Calculations on adsorbed HF + adsorbed O → adsorbed OH + adsorbed F over W(110) with RPBE//rev-vdW-DF2 yield an E_TS − E_IS, with the reactants adsorbed separately as the initial state of 0.12 eV.
Calculations on the reaction PH3(g) → PH2* + H* (dissociative adsorption) at the two atoms of one dimer (bare Si and bare Si) on clean Si(001)-(2×1) surface with one C substituted just below the reaction site (2.36 nm² cell) with rev-vdW-DF2//r2SCAN+rVV10 (remark: not checked against measurements) yield a reaction energy from separated reactants to product of -2.33 eV.
With r2SCAN+rVV10, we obtain for a free-standing (010) film of 10 cation layers cut from β (C2/m) Ga2O3 (indexed on a 12.2 × 3.0 × 5.8 Å cell, with 3 HCl taken up on each face per 69 Å² cell) (remark: not checked against measurements; sensitive to the arrangement of H) a mean Bader charge of the cations in cation layer 1 from the higher-vacuum-level face of 1.88 e, a mean Bader charge of the cations in cation layer 2 from the higher-vacuum-level face of 1.94 e, a mean Bader charge of the cations in cation layer 3 from the higher-vacuum-level face of 1.96 e, a mean Bader charge of the cations in cation layer 4 from the higher-vacuum-level face of 1.96 e, a mean Bader charge of the cations in cation layer 5 from the higher-vacuum-level face of 1.95 e and a mean Bader charge of the cations in cation layer 6 from the higher-vacuum-level face of 1.96 e.
Calculations on an O atom (bonded to 1 In and 2 Ga at 1.80 to 2.24 Å) in melt-quenched amorphous InGaZnO4 (quench rate 270 K/ps) (defect-free, quenched sample 2) with HSE06 on r2SCAN geometries (remark: such values missed their lab check; a learned potential made the glass) yield a NQCC C_Q for ¹⁷O of 5.42 MHz.
With ωB97M-V//r2SCAN+rVV10, we obtain for BI3/α-cristobalite SiO2(101), single-silanol density 4.9 nm⁻² (coverage 0.61 per nm², intact) (remark: the same calculation in r2SCAN+rVV10 missed its lab check) a binding energy to the surface (negative if bound) of -1.09 eV.
With r2SCAN+rVV10, we obtain for MoO2Cl2 adsorbed on a full inhibitor layer of 3-hexyne (bound by hexyne + H* → C6H11*; 2.5 per nm²) on amorphous HfO2 with 6.7 OH per nm² (1.19 nm² cell) (remark: one patch of a glass that a learned potential made) a shortest O–H distance between the molecule and the surface (O in the molecule, H in the surface) of 2.19 angstrom, an elevation of the precursor's Mo above the highest non-hydrogen atom of the undisturbed layer of 0.4 angstrom and a q_Bader of the adsorbed molecule of -0.02 e.
Calculations on a W-on-B substitution (W_B) in boron nitride (BN) (F-43m) (neutral, 1 unpaired electron) with r2SCAN + T-matrix and Boltzmann transport (remark: this method missed its lab check; leaves out scattering by the defect's spin or reorientation; the force constants are rough) yield a defect concentration for a 10% reduction in lattice thermal conductivity at room temperature of 1.5e+18 per cm³ and a defect concentration for a 50% reduction in lattice thermal conductivity at room temperature of 3.6e+19 per cm³.
Calculations on the reaction SiCl2(g) → SiCl2* (addition to dangling bonds; the Si atom bridges the two sites) at the two atoms of one dimer (bare Si and bare Si) on Si(001)-(2×1):Cl surface, apart from the reacting sites (2.36 nm² cell) with rev-vdW-DF2//r2SCAN+rVV10 (remark: not checked against measurements) yield a reaction energy from separated reactants to product of -2.15 eV.
Calculations on Sr-doped polar orthorhombic ZrO2 (Pca2₁) with Sr on 3.12% of cation sites and charge-compensating vacancies on 1.56% of O sites ((111) film at -3% biaxial strain, one quasi-random Zr31SrO63 cell, lowest unconstrained path found for polarization reversal in 32 formula units) with r2SCAN+rVV10 yield a volume per cation site at the transition state of 33.02 Å^3 and a theoretical band-gap energy (at the transition state) of 4.02 eV.
With RPBE on rescaled r2SCAN geometries (VASP), we obtain for Ca on Al's site at the intrinsic stacking fault on (111) in aluminium (Al) (Fm-3m) (remark: not checked against measurements) a ΔE_seg (site adjacent to the fault plane, nearest position, negative = segregation favored) of -0.214 eV.
Calculations on hexagonal dipalladium silicide with RPBE (remark: not checked against measurements) yield a (ħω_p,a)² of 16.5 eV² and a squared Drude plasma frequency (ħω_p)² along c of 24.5 eV².
With optB88-vdW//rev-vdW-DF2, we obtain for cyclo[C(CH(CH2)2)CCHC(CH3)(O)CCH]* + O* → cyclo[C(CH(CH)(CH2))CCHC(CH3)(O)CCH]* + OH* on Ru(10-15) (remark: not checked against measurements) a reaction energy for separately adsorbed reactants and products of 0.01 eV.
Calculations on the gas-phase dissociation SiF3(OSiH3) → SiF2(OSiH3) + F with r2SCAN-D4//ωB97X-D3(BJ) (remark: not checked against measurements) yield a BDE(0 K) of 6.87 eV.
Calculations on the reaction SiH2Cl2(g) → SiH2Cl* + Cl* (dissociative adsorption; SiH2Cl goes to the Ge atom and Cl to the Si atom) at two bonded surface atoms (bare Si and bare Ge) on otherwise H-covered Si(110) (1.25 nm² cell) with RPBE//r2SCAN+rVV10 (remark: not checked against measurements) yield a reactant adsorption energy (negative if bound) of 0.26 eV and a reaction energy from separated reactants to product of -0.98 eV.
With r2SCAN+rVV10, we obtain for a CoAl(001)/BaTiO3(001)/CoAl(001) capacitor (P4mm film, Co-terminated electrodes) under short-circuit boundary conditions (17 cation planes thick, ending in BaO, CsCl-type CoAl strained to fit the film, abrupt single-domain model, planes counted from the interface that the polarization points away from) (remark: not checked against measurements) an average cation charge from Bader analysis in cation layer 7 of 1.56 e, an average cation charge from Bader analysis in cation layer 8 of 2.30 e, an average cation charge from Bader analysis in cation layer 9 of 1.56 e, an average cation charge from Bader analysis in cation layer 10 of 2.30 e, an average cation charge from Bader analysis in cation layer 11 of 1.56 e and an average cation charge from Bader analysis in cation layer 12 of 2.30 e.
Calculations on gaseous Sc(acac)3 (acac: acetylacetonate) with PBE0-D3(BJ) yield a bond length between the central Sc atom and the ligand O atom of 2.087 angstrom, a Knizia IAO charge on the central Sc atom of 1.48 e and an atoms-in-molecules (AIM) charge of the central Sc of 2.22 e.
Calculations on the transition state of the gas-phase silylation Al(CH3CH(CH3)O)(CH3)2 + Si2H6 → Al(SiH3)(CH3)2 + SiH3OCH(CH3)2 (singlet path) with ωB97X-D3(BJ) yield an imaginary frequency magnitude of 244 1/cm, a r_Al–Si (extra reactant–reactant bond) of 2.85 angstrom, a Mayer bond order for the additional inter-reactant Al-Si bond of 0.16 and a net charge of the first reactant fragment from Hirshfeld population analysis of 0.05 e.
With r2SCAN-D4//ωB97X-D3(BJ), we obtain for gaseous Mo(OAc)2 (name: bis(acetato)molybdenum) (remark: not checked against measurements) a vertical ionization potential of 8.07 eV, an ionization energy (adiabatic) of 7.13 eV and a vertical EA of 0.19 eV.
Calculations on the reaction Mo(CH2CHCH2)Cp(CO)2* + O* → Mo(cyclo[CCHCHCHCH])(CH2CHCH2)(CO)2* + OH* on Mo(111) with harmonic transition-state theory on RPBE//rev-vdW-DF2 (remark: a lower minimum lies just before the saddle) yield a log10 of the forward rate coefficient in s⁻¹ per surface site at 200 °C, for unit coverages of the reactants of 11.8, a log10 of the forward rate coefficient in s⁻¹ per surface site at 300 °C, for unit coverages of the reactants of 12.0 and a log10 of the forward rate coefficient in s⁻¹ per surface site at 400 °C, for unit coverages of the reactants of 12.2.
Calculations on P42/nmc-phase Hf0.5Zr0.5O2 (tetragonal) (clamped to the polar phase's (111) plane at -2% biaxial strain, in its own lowest orientation, one quasi-random Hf16Zr16O64 cell) with r2SCAN+rVV10 (remark: the tetragonal cell is distorted, and is tetragonal only on average) yield an average dynamical charge of Hf, Born (transverse) of 5.13 e, an average dynamical charge of Zr, Born (transverse) of 5.24 e and an average dynamical charge of O, Born (transverse) of -2.59 e.
Calculations on a pair of neutral H and Ar atoms in vacuum (lowest electronic state found, positive if the Ar end is positive) with scalar-relativistic r2SCAN yield a dipole moment at a separation of 0.25 Å of 1.39 D, a dipole moment at a separation of 0.3 Å of 2.00 D, a dipole moment at a separation of 0.35 Å of 2.53 D, a dipole moment at a separation of 0.4 Å of 2.76 D, a dipole moment at a separation of 0.45 Å of 2.86 D and a dipole moment at a separation of 0.5 Å of 2.90 D.
Calculations on a free-standing 1.31 nm diameter [111] nanowire of scandium trialuminide (Al3Sc) (Pm-3m) (56 atoms per repeat, as Al42Sc14) with RPBE on rescaled r2SCAN geometries yield an electronic density of states at the Fermi energy, N(E_F) of 0.397 states/(eV atom).
Calculations on gaseous F2 (name: fluorine) with binary-encounter-Bethe (BEB) theory on Hartree-Fock orbitals with an ωB97M-V threshold yield a peak electron-impact total ionization cross section (TICS) of 2.42 Å².
Calculations on tetrakis(dimethylamido)hafnium adsorbed on a full inhibitor layer of pyrrole (bound by pyrrole → C4H4N* + ½ H2; 4.0 per nm²), less one molecule per cell, on bare Cu(111) (1.48 nm² cell) with rev-vdW-DF2//r2SCAN+rVV10 (remark: not checked against measurements; the inhibitors move aside, over an unknown barrier) yield an E_ads of the molecule (negative = bound) of -0.96 eV.